Simulation summary

crystal; symmetry; functional; result
KCu2NbS4; Ama2; r2SCAN meta-GGA; "mean net atomic charge of K from Bader analysis 0.88 e; mean net atomic charge of Cu from Bader analysis 0.48 e; mean net atomic charge of Nb from Bader analysis 1.78 e; mean net atomic charge of S from Bader analysis -0.90 e"
SrSc2S3; P-3m1; r2SCAN meta-GGA; "reflectance trough wavelength 440 nm; dip reflectance 5 %"
Rb2NpI4Cl2; C2/m; r2SCAN+rVV10; splitting between the top valence band and the next same-spin band 0.11 eV
BaMg3Ag; P21/m; r2SCAN meta-GGA; ΔH_f -0.1 eV per atom
Na3Y2PuO6; C2/m; r2SCAN shifted to the HSE06 gap; "threshold energy for direct absorption of 1 per micrometer 3.24 eV; calculated excess of the optical onset over the energy gap 0.29 eV; threshold energy for direct absorption of 10 per micrometer 4.03 eV; direct absorption coefficient at 589 nm 0.00 per μm; ideal solar cell efficiency for a 0.5 μm thick absorber with direct absorption only 2.4 %"
Ca2PtSb; P21/m; r2SCAN+rVV10; DOS at E_F with SOC 0.64 per eV per atom
Ba6Sr3Mg; P21/m; r2SCAN meta-GGA; bulk modulus B 10 GPa
Fe5RhAl6; Cmmm; r2SCAN meta-GGA; "⟨V_Bader⟩(Fe) 17.4 Å³; ⟨V_Bader⟩(Rh) 24.1 Å³; ⟨V_Bader⟩(Al) 6.9 Å³"
SrCaMgAsP; Cmc21; r2SCAN+rVV10; energy separation between the two highest valence bands 0.18 eV
CsLiPbF6; P312; r2SCAN meta-GGA; "Cs 5p orbital occupancy per atom 6.0; cesium 5p band centre (filled states only, valence band top at zero) -3.64 eV; Pb 6s orbital occupancy per atom 0.8; lead 6s band centre (filled states only, valence band top at zero) -5.52 eV; Pb 6p orbital occupancy per atom 0.7; lead 6p band centre (filled states only, valence band top at zero) -2.27 eV"
LaAlSi; I41md; r2SCAN meta-GGA; "elastic stiffness constant C11 128 GPa; elastic stiffness constant C12 50.8 GPa; elastic stiffness constant C13 50.4 GPa; elastic stiffness constant C33 188 GPa; elastic stiffness constant C44 65.7 GPa; elastic stiffness constant C66 73.3 GPa"
TlPO3 (thallium metaphosphate); P21/c; r2SCAN meta-GGA; "O 2p orbital occupancy per atom 5.0; oxygen 2p band centre (filled states only, valence band top at zero) -3.06 eV"